Relaxed structures from a DFT study of P on Si's site next to P on Si's site in HfSiO4 (I41/amd)

They can include metastable forms, forms that only their symmetry keeps from distorting, and reference structures, such as a clean host or a free molecule. Many lattices were held, and may come from another functional. Learned potentials proposed many of the starting structures, and made any amorphous part.

A supercell with the defect (30 Hf, 120 O, 2 P and 28 Si atoms, charge +1, net moment 1 μB), relaxed in HSE06:
180
Lattice="9.8718 3.2906 8.9562 3.2906 -9.8718 -8.9562 -3.2906 9.8718 -8.9562" pbc="T T T"
O -0.019 0.423 -16.752
Si -0.013 1.638 -15.67
O 1.221 -1.65 -15.259
O 1.2 1.642 -14.591
Hf 3.281 1.632 -14.186
O 3.278 -0.443 -13.777
O -0.01 3.719 -13.106
Si 3.298 -1.648 -12.685
Hf 0.007 1.648 -12.681
O 2.072 -4.942 -12.269
O 2.068 1.648 -12.27
O 4.476 1.584 -12.319
O 2.087 -1.647 -11.598
O 4.514 -1.632 -11.602
Si 3.288 -4.944 -11.191
Si 3.296 1.641 -11.205
Hf -0.018 4.936 -11.205
O 6.28 2.883 -10.906
O 0.005 0.434 -10.781
O 0.002 2.861 -10.786
O 6.634 0.546 -10.715
O 3.279 -6.163 -10.112
O 3.294 -3.73 -10.11
O 3.308 0.44 -10.107
O 3.305 2.864 -10.128
Hf 3.331 -8.236 -9.687
Hf 3.293 -1.649 -9.702
Si 0.012 1.649 -9.702
P 6.739 1.788 -9.711
Hf 3.24 4.94 -9.693
O 1.217 -1.641 -9.287
O 5.373 -1.641 -9.296
O -1.214 4.93 -9.297
O 1.207 4.937 -9.289
O 5.394 4.935 -9.201
O 5.491 1.705 -8.701
O 5.364 -4.946 -8.628
O 1.235 1.652 -8.627
O -1.208 8.223 -8.622
O 7.802 1.331 -8.493
Hf 3.293 -4.935 -8.211
Si 6.575 -1.662 -8.203
Hf 3.309 1.647 -8.242
Si -0.009 4.935 -8.206
P 6.579 4.916 -8.219
O 3.279 -7.026 -7.805
O 3.286 -2.857 -7.799
O 3.309 -0.427 -7.801
O 3.294 3.724 -7.811
O 3.283 6.15 -7.797
O 6.607 3.74 -7.223
O 6.591 6.095 -7.223
O 6.581 -2.883 -7.133
O 6.517 -0.479 -7.086
O 0.005 3.723 -7.125
O -0.001 6.148 -7.126
Hf 6.579 -4.949 -6.721
Si 3.286 -1.642 -6.716
Hf 0.012 1.65 -6.717
Hf 6.609 1.56 -6.717
Si 3.296 4.933 -6.719
Hf 0.007 8.223 -6.715
O 4.521 1.648 -6.357
O 2.066 -4.943 -6.313
O 4.497 -4.944 -6.31
O 2.093 1.649 -6.321
O 8.668 1.661 -6.276
O 2.083 8.242 -6.294
O 4.507 8.237 -6.296
O 4.531 4.934 -5.66
O 4.492 -1.663 -5.625
O 2.067 -1.637 -5.639
O 8.655 -1.641 -5.638
O 2.09 4.931 -5.63
O 8.634 4.933 -5.645
Si 3.314 1.647 -5.25
Si 3.282 -4.938 -5.229
Hf 6.569 -1.671 -5.213
Si 9.89 1.652 -5.211
Hf 0 4.934 -5.219
Hf 6.583 4.93 -5.18
Si 3.294 8.239 -5.207
O 6.573 7.012 -4.851
O 6.592 -6.159 -4.8
O 6.574 -3.736 -4.812
O -0.009 0.439 -4.81
O 6.585 0.426 -4.812
O -0.006 2.859 -4.798
O 6.583 2.856 -4.844
O 0.011 7.005 -4.804
O 9.865 -3.72 -4.151
O 3.312 0.436 -4.161
O 3.316 2.86 -4.164
O 3.275 -3.725 -4.147
O 9.887 0.435 -4.135
O 9.89 2.865 -4.133
O 3.297 7.017 -4.137
O 3.291 9.445 -4.105
Si 6.571 -4.941 -3.724
Hf 3.28 -1.646 -3.734
Hf 9.869 -1.632 -3.733
Si -0.009 1.643 -3.719
Si 6.591 1.651 -3.742
Hf 3.283 4.94 -3.733
Si 6.571 8.219 -3.745
O 5.363 -1.655 -3.316
O 7.793 -1.656 -3.318
O 1.194 -1.631 -3.315
O 1.213 4.928 -3.316
O 5.372 4.937 -3.325
O 7.788 4.937 -3.324
O 5.377 1.655 -2.661
O 7.804 1.656 -2.661
O 5.362 8.22 -2.655
O 7.785 8.207 -2.665
O 5.355 -4.942 -2.645
O 7.776 -4.899 -2.625
O 1.211 1.636 -2.643
Hf 9.848 -4.93 -2.315
Hf 3.304 1.646 -2.258
Si 6.579 -1.65 -2.236
Hf 9.879 1.649 -2.234
Si 6.58 4.937 -2.233
Hf 3.296 8.239 -2.213
O 3.286 -2.86 -1.831
O 9.861 -2.879 -1.816
O 3.289 -0.429 -1.833
O 9.867 -0.439 -1.828
O 3.287 3.727 -1.842
O 3.291 6.159 -1.828
O 6.584 -0.432 -1.16
O 6.586 3.721 -1.162
O 6.58 6.151 -1.158
O 6.588 10.294 -1.164
O 6.58 -2.861 -1.148
Si 3.292 -1.645 -0.75
Hf 6.586 1.645 -0.752
Si 3.29 4.936 -0.752
Si 9.866 -1.652 -0.749
Hf 6.582 8.227 -0.744
O 11.031 -4.962 -0.28
O 2.08 1.641 -0.337
O 4.505 1.647 -0.346
O 8.661 1.645 -0.337
O 4.503 8.231 -0.323
O 4.507 -1.646 0.333
O 8.658 -1.649 0.343
O 11.079 -1.648 0.335
O 4.504 4.926 0.325
O 8.672 4.939 0.335
Si 3.299 1.641 0.743
Si 9.872 1.656 0.745
Hf 6.585 4.937 0.735
Hf 6.574 -1.638 0.752
Hf 6.599 11.489 0.765
O 6.584 2.862 1.15
O 6.583 0.435 1.151
O 6.578 7.008 1.156
O 6.619 9.427 1.165
O 3.291 0.427 1.821
O 9.87 0.438 1.826
O 3.287 2.853 1.825
O 9.872 2.865 1.829
Hf 9.868 -1.6 2.223
Si 6.582 1.65 2.229
Si 6.586 8.215 2.244
O 5.366 4.944 2.634
O 7.802 4.956 2.633
O 5.365 1.647 3.308
O 7.792 1.647 3.313
O 7.795 8.214 3.331
Hf 9.863 1.66 3.742
Si 6.585 4.954 3.7
O 9.865 -0.429 4.139
O 6.591 3.743 4.778
Hf 6.549 1.663 5.202
O 8.634 1.674 5.642
O 8.649 4.915 6.334
Si 9.848 1.647 6.724
O 9.841 2.848 7.828
